Formula; Symmetry; Method; Electron effective mass m* [m₀]
NaLaSi2O6; P4/mmm; revTPSS; 0.36
fluorobenzoic acid; P21; rVV10; 3.09